Computed values

r²SCAN+rVV10 predicts that a surface Ru atom (bonded to 9 Ru, and to C of the adsorbate; 1.2 Å below the adsorbate-free surface's top heavy atom; one of 2 alike) beside reacted GaMe3 (split into CH3Ga (on Ru) and 2 × CH3 (on Ru)) on Ru(0001) with one hcp-bound O atom per four top-layer Ru atoms (2×2 periodicity) (θ = 0.99 nm⁻²) (remark: other products may be lower) has a d<sub>min</sub>(Ru–Ru) of 2.59 angstrom, a longest Ru–Ru bond of 2.71 angstrom and a substrate–adsorbate bond distance d(Ru–C) of 2.14 angstrom.